First-principles data

DFT (PBEsol) gives GeSi3C in R3m (remark: doubtful: it relaxed to a cell whose proportions differ from the given one's by over 8%) a D(E) averaged from about 0.4 eV below to about 0.4 eV above E$_{F}$ of 0.149 states/eV per atom.
vdW-DF-cx predicts that W substituting for Mo (3-fold site) in HfMoCN in P31m (1 in 9) (remark: doubtful: it includes the strain energy of another functional's geometry) has a substitutional energy of 0.14 eV.
r2SCAN+SOC predicts that Si replacing P in In$_{2}$GaPAs$_{2}$ in P1, no. 1 (1 of 6 replaced) (remark: doubtful: it includes the strain energy of another functional's geometry) has a substitutional energy of 1.78 eV.
DFT (PBEsol) gives Ba3SrNi2O8 in Amm2 a calculated bandgap energy of 0.00 eV.